| formula | symmetry | functional | result | lab value |
|---|---|---|---|---|
| trigonal Pt2RbS3 | P-3m1 | r²SCAN | density 6.41 g/cm³; cohesive energy 4.31 eV/atom | - |
| La2Ir5B2 | R-3m | r²SCAN | density 14.77 g/cm³; energy above competing phases -18 meV/atom; cohesive energy 6.98 eV/atom; states at Fermi level 0.29 per eV per atom | - |
| monoclinic Ni5F12 | C2/m | r2SCAN+U | density 4.57 g/cm³; energy above competing phases 47 meV/atom; states at Fermi level 0.27 per eV per atom | - |
| tetragonal AlNa2BO4 | I-4 | r²SCAN | density 2.99 g/cm³; energy above competing phases 49 meV/atom; cohesive energy 5.49 eV/atom | - |
| triclinic Cl4O3 | P-1 | r²SCAN | density 2.00 g/cm³; energy above competing phases 170 meV/atom; cohesive energy 1.86 eV/atom | - |
| rhombohedral SnFe4Ti2Sb | R-3m | r²SCAN | density 8.21 g/cm³; energy above competing phases 97 meV/atom; cohesive energy 4.37 eV/atom; states at Fermi level 0.51 per eV per atom | - |
| orthorhombic P | Imma | PBE | density 3.21 g/cm³; energy above competing phases 88 meV/atom; cohesive energy 3.42 eV/atom; states at Fermi level 0.09 per eV per atom | P (P4 molecular solid): density 1.82 g/cm³ (298 K); P (phase not stated): cohesive energy 315 kJ/mol (atomisation enthalpy) |
| cubic AlHfMn2 | Fm-3m | r²SCAN | density 8.43 g/cm³; cohesive energy 4.30 eV/atom; states at Fermi level 0.799 per eV per atom | - |
| cubic PdFe3C | Pm-3m | r²SCAN | density 8.21 g/cm³; energy above competing phases 144 meV/atom; cohesive energy 5.05 eV/atom; states at Fermi level 0.59 per eV per atom | - |
| tetragonal CrCl2 | I4/mcm | r2SCAN+U+rVV10 | density 2.89 g/cm³ | CrCl2 (Pnnm): density 2878 kg/m³ (298 K) |
| BaGd2PtO5 | P4/mbm | r²SCAN | density 9.31 g/cm³; energy above competing phases -16 meV/atom; cohesive energy 6.23 eV/atom | - |
| orthorhombic RuNa3H7 | Imm2 | r²SCAN | density 2.66 g/cm³; energy above competing phases 24 meV/atom; cohesive energy 2.66 eV/atom | - |
| tetragonal CrEu2O4 | I4/mmm | r²SCAN | density 7.87 g/cm³; energy above competing phases -60 meV/atom; cohesive energy 5.76 eV/atom; states at Fermi level 1.32 per eV per atom | - |
| Ni2O(OH)3 | C2/m | r²SCAN | density 4.33 g/cm³; energy above competing phases 34 meV/atom; cohesive energy 4.13 eV/atom | - |
| orthorhombic CrRb2I4 | Cmce | r2SCAN+rVV10 | density 4.20 g/cm³; energy above competing phases 8 meV/atom; cohesive energy 2.83 eV/atom | - |
| tetragonal UMgSr2O6 | I4/m | r²SCAN | density 6.44 g/cm³; energy above competing phases 19 meV/atom; cohesive energy 6.08 eV/atom | - |
| tetragonal FeAsO4 | I4_1md | r²SCAN | density 5.50 g/cm³; cohesive energy 4.54 eV/atom | FeAsO4 (monoclinic, P21/c): density 4.32 g/cm³ (single crystal, specific gravity) |
| B2O3 | C2/c | r2SCAN+rVV10 | density 2.43 g/cm³; energy above competing phases 43 meV/atom; cohesive energy 6.77 eV/atom | B2O3 (amorphous): density 1.84 g/cm³ (commercial glass, from specific gravity); B2O3 (phase not stated): cohesive energy 3145.7 kJ/mol (298 K, enthalpy of atomisation at 298.15 K) |
| rhombohedral Cs2MgC2O6 | R-3m | r2SCAN+rVV10 | density 4.16 g/cm³; energy above competing phases 48 meV/atom; cohesive energy 5.30 eV/atom | - |
| orthorhombic CuTlCl2F | Cmme | r2SCAN+rVV10 | density 5.93 g/cm³; energy above competing phases 50 meV/atom; cohesive energy 3.25 eV/atom | - |
| orthorhombic AuCs2O2Br | Cmcm | r2SCAN+rVV10 | density 6.08 g/cm³; energy above competing phases 24 meV/atom; cohesive energy 3.36 eV/atom | - |
| rhombohedral CoSnB2O6 | R-3 | r2SCAN+rVV10 | density 5.15 g/cm³; energy above competing phases -6 meV/atom; cohesive energy 5.97 eV/atom | - |
| orthorhombic FeWTiB2 | Cmmm | r²SCAN | density 9.83 g/cm³; cohesive energy 6.57 eV/atom; states at Fermi level 0.297 per eV per atom | - |
| monoclinic Li7Si2O10As | P2_1 | r²SCAN | density 2.83 g/cm³; energy above competing phases 4 meV/atom; cohesive energy 5.05 eV/atom | - |